Simulation summary

bare Ru(0001), I atom (bonded to 3 Ru of the surface; one of 2 alike) of reacted SiH2I2 (split into Si (on Ru), 2 × H (on Ru) and 2 × I (on Ru)), coverage 0.99 per nm² by PBEsol ΔSCF on r2SCAN+rVV10 geometries (remark: not checked against measurements; other products may be lower) -> I 3d5/2 binding energy plus the adsorbate-free surface's work function minus the 3d5/2 binding energy of I bonded to Si in gaseous SiH2I2 -1.52 eV